First-principles data

r²SCAN+rVV10 predicts that BiSc4SbTe2 (P2/m, #10) has a minimum scandium–antimony bond distance d_min of 2.89 Å, a minimum scandium–bismuth bond distance d_min of 2.94 Å and a minimum scandium–tellurium bond distance d_min of 2.95 Å.
r²SCAN+rVV10 predicts that CdCaTl2Cl6 (P4mm, #99) has a minimum cadmium–chlorine bond distance d_min of 2.57 Å, a minimum calcium–chlorine bond distance d_min of 2.61 Å and a minimum thallium–chlorine bond distance d_min of 3.33 Å.
r²SCAN+rVV10 predicts that CsCuTe3 (C2/c) has a minimum copper–tellurium bond distance d_min of 2.51 Å, a shortest Te–Te bond length of 2.85 Å and a minimum cesium–copper bond distance d_min of 3.66 Å.
r2SCAN gives AlIn2Pt9 (P4/mmm, #123) a minimum platinum–aluminum bond distance d_min of 2.73 Å, a shortest Pt–Pt bond length of 2.73 Å and a minimum platinum–indium bond distance d_min of 2.81 Å.
r²SCAN+U predicts that lithium iron(III) phosphate (R-3, #148) has a minimum phosphorus–oxygen bond distance d_min of 1.50 Å, a minimum lithium–oxygen bond distance d_min of 1.92 Å and a minimum iron–oxygen bond distance d_min of 1.95 Å.
r²SCAN+rVV10 gives In2PmPrTe4 (P2/m, #10) a minimum promethium–tellurium bond distance d_min of 3.16 Å, a minimum praseodymium–tellurium bond distance d_min of 3.19 Å and a minimum indium–tellurium bond distance d_min of 3.36 Å.
r2SCAN predicts that ZnRh2Li3 (Fddd, #70) has a shortest Rh–Rh bond length of 2.52 Å, a shortest Li–Li bond length of 2.60 Å, a minimum lithium–rhodium bond distance d_min of 2.60 Å and a minimum lithium–zinc bond distance d_min of 2.60 Å.
r2SCAN gives Al2Pt4TiTh (R-3m, #166) a minimum platinum–aluminum bond distance d_min of 2.60 Å, a minimum titanium–platinum bond distance d_min of 2.60 Å and a minimum thorium–platinum bond distance d_min of 3.06 Å.
r²SCAN+rVV10 predicts that MoTaTe4 (Pm, #6) has a minimum molybdenum–tellurium bond distance d_min of 2.74 Å and a minimum tantalum–tellurium bond distance d_min of 2.74 Å.
r2SCAN predicts that CaCrMnP2 (I-4m2) has a minimum chromium–phosphorus bond distance d_min of 2.39 Å, a minimum manganese–phosphorus bond distance d_min of 2.39 Å and a minimum calcium–phosphorus bond distance d_min of 3.16 Å.
r2SCAN gives Zr2RhIrAs2 (Pm) a minimum rhodium–arsenic bond distance d_min of 2.62 Å, a minimum zirconium–rhodium bond distance d_min of 2.63 Å and a minimum iridium–arsenic bond distance d_min of 2.64 Å.
r2SCAN gives CsCu4S3 (P4/mmm) a minimum copper–sulfur bond distance d_min of 2.30 Å and a minimum cesium–sulfur bond distance d_min of 3.58 Å.
r2SCAN gives Ga9Cu2Ca3 (Immm, #71) a minimum copper–gallium bond distance d_min of 2.54 Å, a shortest Ga–Ga bond length of 2.56 Å and a minimum calcium–gallium bond distance d_min of 3.06 Å.
r2SCAN gives SnGa4Pd3Ba2 (P-4m2, #115) a minimum palladium–gallium bond distance d_min of 2.59 Å, a minimum gallium–tin bond distance d_min of 2.75 Å and a minimum barium–gallium bond distance d_min of 3.42 Å.
r²SCAN+U predicts that AlMnLa2O6 (P4/mmm, #123) has a minimum aluminum–oxygen bond distance d_min of 1.85 Å, a minimum manganese–oxygen bond distance d_min of 1.92 Å and a minimum lanthanum–oxygen bond distance d_min of 2.70 Å.
r2SCAN predicts that BaAu4In2Bi (R-3m) has a minimum gold–indium bond distance d_min of 2.78 Å, a minimum gold–bismuth bond distance d_min of 3.07 Å and a minimum barium–gold bond distance d_min of 3.40 Å.
r2SCAN predicts that La2Ir3Pd2B4 (Fmmm) has a minimum iridium–boron bond distance d_min of 2.13 Å, a minimum palladium–boron bond distance d_min of 2.29 Å and a minimum lanthanum–boron bond distance d_min of 2.93 Å.
r2SCAN gives Mn3Ni2RhP3 (Amm2) a minimum nickel–phosphorus bond distance d_min of 2.25 Å, a minimum manganese–phosphorus bond distance d_min of 2.31 Å and a minimum rhodium–phosphorus bond distance d_min of 2.35 Å.
r2SCAN predicts that RuBaO5 (R-3c, #167) has a minimum ruthenium–oxygen bond distance d_min of 1.76 Å and a minimum barium–oxygen bond distance d_min of 2.69 Å.
r²SCAN+U predicts that Ca2TaWO6 (R3) has a minimum tantalum–oxygen bond distance d_min of 1.97 Å, a minimum tungsten–oxygen bond distance d_min of 2.10 Å and a minimum calcium–oxygen bond distance d_min of 2.31 Å.
r²SCAN+rVV10 gives ThCu2Tl2Te4 (C2/m, #12) a minimum copper–tellurium bond distance d_min of 2.64 Å, a minimum thorium–tellurium bond distance d_min of 3.11 Å and a minimum thallium–tellurium bond distance d_min of 3.39 Å.
r2SCAN predicts that PdHfSc2 (P4/mmm, #123) has a minimum scandium–palladium bond distance d_min of 2.84 Å and a minimum scandium–hafnium bond distance d_min of 3.16 Å.
r²SCAN+rVV10 gives AgLa2KS4 (Cmcm, #63) a minimum silver–sulfur bond distance d_min of 2.53 Å, a minimum lanthanum–sulfur bond distance d_min of 2.88 Å and a minimum potassium–sulfur bond distance d_min of 3.17 Å.
r2SCAN gives Pt4Pd4Mg (I4/mmm, #139) a minimum magnesium–palladium bond distance d_min of 2.75 Å and a minimum palladium–platinum bond distance d_min of 2.76 Å.
r2SCAN predicts that Ga2Rh2Sr (I4/mmm, #139) has a minimum rhodium–gallium bond distance d_min of 2.46 Å and a minimum strontium–rhodium bond distance d_min of 3.34 Å.
r2SCAN predicts that ZnAu8Sc2 (Immm, #71) has a minimum gold–zinc bond distance d_min of 2.51 Å, a shortest Au–Au bond length of 2.82 Å and a minimum scandium–gold bond distance d_min of 2.86 Å.
r2SCAN gives AlRu2Ge (Pmma, #51) a minimum ruthenium–germanium bond distance d_min of 2.51 Å and a minimum ruthenium–aluminum bond distance d_min of 2.59 Å.
r2SCAN predicts that CuIr3Y4 (P4/mmm, #123) has a minimum yttrium–iridium bond distance d_min of 2.96 Å and a minimum yttrium–copper bond distance d_min of 2.98 Å.
r2SCAN predicts that Ag2Rh2Ba7 (P-1, #2) has a shortest Ag–Ag bond length of 2.91 Å, a minimum barium–rhodium bond distance d_min of 3.00 Å and a minimum barium–silver bond distance d_min of 3.46 Å.
r²SCAN+rVV10 gives GaLa4Te3 (P2/c, #13) a minimum lanthanum–gallium bond distance d_min of 3.05 Å and a minimum lanthanum–tellurium bond distance d_min of 3.21 Å.
r²SCAN+rVV10 predicts that MgY3C3 (Pmma, #51) has a shortest C–C bond length of 1.32 Å, a minimum magnesium–carbon bond distance d_min of 2.24 Å and a minimum yttrium–carbon bond distance d_min of 2.34 Å.
r2SCAN predicts that Hf3Ru4In (R-3m) has a minimum hafnium–ruthenium bond distance d_min of 2.70 Å and a minimum ruthenium–indium bond distance d_min of 2.81 Å.